Computed values

[r2SCAN+rVV10] a-SiO2 (4.1 OH/nm²), band of the Si-O stretch of O bonded to Hf and Si (one mode per cell) at the reacting site before the step O-H* + O-Hf(OH)3* → (O)2Hf(OH)2* + H2O (earlier: HfCl4 binds at O-H and loses Cl as HCl, then H2O replaces the grafted group's Cl with OH, releasing HCl (three times)), A_cell = 1.5 nm² (remark: one small patch, and a learned potential made the glass): mean length of the stretching bonds = 1.579 Å, Cartesian force constant between the bond's two atoms (along the bond) = 32.2 eV/Å², share of the named motion in the band = 65 %
[r2SCAN+rVV10] Si0.5Ge0.5(100)-(2×1) surface, each dimer atom capped by one Cl, etch step (*Si)SiCl3 + Cl(g) → *Si• + SiCl4(g) (Cl• breaking the last Si-Si back bond; once the site has reacted with 2 Cl2), initial bonded neighbors of one Si at the site: Cl 2.05 Å, Cl 2.06 Å, Cl 2.06 Å, Si 2.46 Å, 1.22 nm² slab cell (remark: includes the strain of a crowded layer; one random arrangement of the alloy): zero-point correction to the activation barrier (from the adsorbed state) = -0.01 eV
[r2SCAN+rVV10//rev-vdW-DF2] *CH3C(O)2CHC(CH)O + *O → *CH3C(O)2CHC(C)O + *OH on Rh(100) (remark: the same calculation in rev-vdW-DF2 missed its lab check): activation barrier from the separately adsorbed reactants = 1.15 eV
[HISS] molybdenum vacancy near the interface of amorphous HfO2 on monolayer MoS2, 3.1 Å deep in single-layer MoS2 (interface 2), S-coordinated site, CN = 6 (remark: one site in one model; a metastable level in HSE06; the carrier is trapped on other atoms nearby; the same calculation in HSE06 missed its lab check): transition level above valence band of monolayer MoS2 (0/-1) = 0.94 eV